monoclinic TiCl4 (P21/c) was studied in r2SCAN+rVV10, where its calculated band gap equals 3.61 eV.